We ran r²SCAN+U+rVV10 on trigonal Ni5Li2O6 (space group P-3m1) (face: (1 0 8)) and found that its weighted surface energy of the Wulff shape is 0.73 J m-2, its Wulff area fraction of the main facet family is 65 %, its equilibrium crystal shape (ECS) flatness is 4.47, its elongation of the equilibrium crystal habit is 1 and its formation energy at a particle size of 5 nm is -1.305 eV per atom.
We ran r2SCAN on CrV3O9 (space group C2/c) and found that its bulk modulus B is 45 GPa.
When cubic AlLiC (space group F-43m) is calculated with r2SCAN, the electronic dielectric permittivity εel (r2SCAN meta-GGA) is 6.68.
We ran r²SCAN+rVV10, against HSE06's band edges on the hydrogen interstitial in tetragonal BeSiB2As4 (space group I-4) and found that its defect donor level below the conduction band edge is 0.73 eV, its defect acceptor level above the valence band edge is 0.70 eV, its ionization energy of the deepest defect level, measured from the nearer band edge is 0.70 eV and its H⁺ interstitial formation energy at the valence band edge is 1.72 eV.